Simulation summary

Compound & Space group & Case & Functional & Remark & Theoretical surface bandgap E$_{g}$ [eV] \\
\hline
trigonal molybdenum sulfide selenide (MoSeS) & P-3m1, #164 & (0001) slab, Se termination above Mo & r²SCAN+rVV10 & - & 0.85 \\
rhombohedral Ir1 O6 Sr3 & R-3, #148 & (01-12) slab, Sr termination above 2 O, Sr and 2 O & r2SCAN meta-GGA & - & 0.93 \\
orthorhombic As1 Bi3 S6 & Cmc2$_{1}$, #36 & (110) slab, S termination above Bi & r²SCAN+rVV10 & - & 1.58 \\
hexagonal K6 Mn1 S4 & P6$_{3}$mc, #186 & (10-10) slab, K termination above 2 K & r²SCAN+rVV10 & - & 1.66 \\
monoclinic As2 Ba1 Ga2 & P2$_{1}$/c, #14 & (100) slab, Ba termination above As & r²SCAN+rVV10 & - & 1.48 \\
Sr3Fe2O5Cl2 & I4/mmm & (001) surface, ending in Cl over Sr & r²SCAN+U & - & 2.64 \\
Ba5Ta4O15 & P-3m1 & (0001) surface, ending in Ba over 3 O & r2SCAN meta-GGA & - & 3.48 \\
Ba2Cd(BO3)2 & C2/m & (20-1) surface, ending in O over B & r2SCAN meta-GGA & - & 3.31 \\
LiCaGaN2 & P21/c & (010) surface, ending in LiN over CaGaN & r2SCAN meta-GGA & - & 1.90 \\
tetragonal F5 K2 Pd1 Rb1 & P4/mbm, #127 & (100) slab, K termination above 2 F & r2SCAN meta-GGA & - & 2.62 \\
Er2O2Se & P-3m1 & (0001) surface, ending in O over Er & r2SCAN meta-GGA & 4f levels left out & 2.55 \\
monoclinic Ca1 La2 O6 Pt1 & P2$_{1}$/c, #14 & (010) slab, O termination above O and La & r2SCAN meta-GGA & - & 0.98 \\
byströmite (magnesium antimonate) & - & (101) slab, half a layer of O termination above half a layer of Mg, half a layer of O and O & r2SCAN meta-GGA & - & 2.11 \\
monoclinic Ca2 In1 Nb1 O6 & P2$_{1}$/c, #14 & (010) slab, O termination above O & r2SCAN meta-GGA & - & 2.86 \\
corundum-type gallium oxide & - & (10-11) slab, O termination above Ga & r2SCAN meta-GGA & - & 2.61 \\
1T-hafnium disulfide & - & (0001) slab, S termination above Hf & r²SCAN+rVV10 & - & 1.33 \\
alpha-magnesium pyrovanadate & P2$_{1}$/c, #14 & (001) slab, O (out of MgVO) termination above half a layer of O, MgV (out of MgVO) and O & r2SCAN meta-GGA & - & 2.77 \\
trigonal Ga2 Ni1 Se4 & P-3m1, #164 & (0001) slab, Se termination above Ga & r²SCAN+rVV10 & - & 0.92 \\
trigonal Ba3 O1 S2 & P-3m1, #164 & (10-11) slab, half a layer of Ba termination above S, Ba and O & r²SCAN+rVV10 & - & 2.16 \\
tetragonal Cu1 Ga1 S4 Sn1 & I-4, #82 & (110) slab, half a layer of GaS$_{2}$ termination above CuSnS$_{2}$ & r2SCAN meta-GGA & - & 0.00 \\
orthorhombic K$_{2}$InCl$_{5}$·H$_{2}$O & Pnma, #62 & (100) slab, Cl termination above O & r2SCAN meta-GGA & - & 4.14 \\
monoclinic potassium tetrachlorocobaltate (K$_{2}$CoCl$_{4}$) & P2$_{1}$/c, #14 & (100) slab, K termination above Cl & r²SCAN+U+rVV10 & - & 3.58 \\
Sr4(CN2)N2 & Pnma & (101) surface, ending in Sr over N, N (out of CN), Sr, C (out of CN) and 2 N & r2SCAN meta-GGA & - & 0.63 \\
orthorhombic Ag1 Ca1 Sb1 & Pnma, #62 & (100) slab, Ca termination above Ag & r2SCAN meta-GGA & The ionisation energy lies outside the usual range, so it may be wrong & 0.18 \\
BaBi2Nb2O9 & I4/mmm & (102) surface, ending in NbO3 over Bi & r2SCAN meta-GGA & - & 0.30 \\
TaNbO5 & Cc & (010) surface, ending in 2 O over O & r2SCAN meta-GGA & - & 3.31 \\
monoclinic Ru1 Sn1 Te1 & P2$_{1}$/c, #14 & (010) slab, Sn termination above Te & r2SCAN meta-GGA & - & 0.00 \\
monoclinic KC$_{6}$HO$_{4}$Cl$_{2}$·2H$_{2}$O & P2$_{1}$/c, #14 & (011) slab, H (out of CHO) termination above O (out of CHO), H$_{2}$Cl (out of C$_{2}$H$_{2}$OCl), H, half a layer of O, C$_{2}$O (out of C$_{2}$H$_{2}$OCl), HO, CH (out of CHO), C, 2 O, HO, C$_{2}$HCl, CO (out of CHO) and KO & r²SCAN+rVV10 & - & 1.22 \\
monoclinic Ca1 O6 Ru1 Sr1 Y1 & Pc, #7 & (010) slab, O termination above O and Sr & r2SCAN meta-GGA & - & 1.30 \\
orthorhombic phospham (PN$_{2}$H) & P2$_{1}$2$_{1}$2$_{1}$, #19 & (100) slab, H (out of NH) termination above N, N (out of NH) and P & r2SCAN meta-GGA & - & 2.84 \\
Zn2GaO2N & Cmc21 & (010) surface, ending in Zn2GaO2N over Zn2GaO2N & r2SCAN meta-GGA & - & 1.25 \\